Computed values

Calculations on dilute-limit Sn incorporation in Chevrel-phase Mo6BaS8 with r2SCAN (remark: it replaces Ba) yield a heat of solution ΔH_sol at the solubility limit of 0.68 eV and a volume change ΔV of -7.6 Å³ per solute atom. With r2SCAN, we obtain for a (112)-oriented surface of silver bismuth copper fluoride (AgBiCu2F8) (I422) (terminated by F over F, F, F and AgBiCu2, from the bulk band edges) a conduction band minimum below the vacuum level of 5.4 eV. Calculations on a (100)-oriented surface of cadmium zinc oxide (CdZn3O4) (Pmn2_1) (terminated by CdZnO2 over O, from the bulk band edges) with r2SCAN yield a valence band maximum below the vacuum level of 5.7 eV. With r2SCAN+rVV10, we obtain for LaS2Br2 (C2/m) an E_exfol of 6.9 meV Å⁻², an E_exf per atom of 38 meV/atom, an interlayer binding energy without relaxation of the isolated layer of 8.3 meV Å⁻² and an exfoliation energy relative to a lower-energy bulk stacking of 8.9 meV Å⁻². With r2SCAN with HSE06 band edges, we obtain for As_F in ZnBaAsF (P4/nmm) (defect formation energy minimized over growth conditions) a defect formation energy of the +2 charge state for EF at the valence band edge of 3.00 eV, a defect formation energy of the +1 charge state for EF at the valence band edge of 2.99 eV, a defect formation energy of the 0 charge state for EF at the valence band edge of 3.20 eV and a defect formation energy of the -1 charge state for EF at the valence band edge of 5.00 eV. Calculations on the (010) surface of RbBiSiS4 (P21/c) (ending in half a plane of S over half a plane of S and S) with r2SCAN+rVV10 yield an outward displacement of the outermost S atoms relative to the slab centre of -0.13 angstrom. Calculations on interstitial Mn (Mn_i) diffusion in zinc-blende ZnTe (2+ charge state, unpaired electrons: 5) with HSE06 (remark: this method missed its lab check) yield a ΔEm for three-dimensional migration of 0.56 eV. With r2SCAN with HSE06 band edges, we obtain for Se_Sb in magnesium tantalum iridium antimonide (MgTa2Ir3Sb3) (Cc) (4a position (0.27, 0.42, 0.75), optimal growth conditions for forming this defect) a formation energy with the Fermi level at midgap of 2.48 eV.